{"formula": "YNbO₄", "sg": "P2/c", "xc": "PBEsol", "enthalpy of formation [eV atom⁻¹]": -3.28}
{"formula": "BeSnAs₂", "sg": "R3m", "xc": "MACE-MPA-0+D3(BJ) (machine-learned potential)", "enthalpy of formation [eV atom⁻¹]": -0.07}
{"formula": "ordered SrHf₀.₅Zr₀.₅N₂", "sg": "C2/m", "xc": "PET-OMAD-S (machine-learned potential)", "enthalpy of formation [eV atom⁻¹]": -1.52}
{"formula": "Ni₂PtPd₃Si₃", "sg": "Amm2", "xc": "PET-OMat-S (machine-learned potential)", "enthalpy of formation [eV atom⁻¹]": -0.57}
{"formula": "Hg₄Zn₂Se₃Te₃", "sg": "Pm", "xc": "PET-OMAD-S (machine-learned potential)", "enthalpy of formation [eV atom⁻¹]": -0.26}
{"formula": "ordered Sn₀.₅Ge₀.₅", "sg": "R3̄m", "xc": "r2SCAN", "remark": "doubtful: it includes the strain energy of another functional's geometry", "enthalpy of formation [eV atom⁻¹]": 0.04}
{"formula": "CuAlSe₂", "sg": "Amm2", "case": "2D sheet, 1L", "xc": "rev-vdW-DF2", "enthalpy of formation [eV atom⁻¹]": -0.30}
{"formula": "ordered In₀.₇₅Al₀.₂₅N", "sg": "Pmmm", "xc": "PBEsol", "enthalpy of formation [eV atom⁻¹]": -0.29}
{"formula": "zinc-blende Si₀.₅Ge₀.₅", "xc": "r2SCAN", "enthalpy of formation [eV atom⁻¹]": 0.01}
{"formula": "ordered Ga₀.₆Al₀.₄As₀.₂Sb₀.₈", "sg": "Cm", "xc": "PET-OMat-S (machine-learned potential)", "enthalpy of formation [eV atom⁻¹]": -0.18}
{"formula": "Sn₂GeSeTe₂", "sg": "P3m1", "xc": "PBE", "enthalpy of formation [eV atom⁻¹]": -0.26}
{"formula": "YInO₃", "sg": "C2/m", "xc": "SevenNet-0 (machine-learned potential)", "enthalpy of formation [eV atom⁻¹]": -2.51}